Simulation summary

When brittle cleavage along a (001) sheet of V solutes occupying Mo lattice sites in MoSi<sub>2</sub> (moly disilicide) (space group I4/mmm) (C11b structure with 2.44 V atoms per nm² (equivalently 1 per 4 2D primitive cells), neutral cell, separation between planes 1.33 Å apart, both cleavage faces terminated by Si) is calculated with PBEsol on rescaled r²SCAN geometries (remark: not checked against measurements; may be of another magnetic state), the E<sub>seg</sub> per V atom (bulk → relaxed cleavage surface, negative values weaken cohesion) is -0.09 eV, the relative change in relaxed work of separation with respect to the pure crystal is -0.7 % and the relaxed W<sub>sep</sub> (total for the two surfaces) is 5.24 J/m².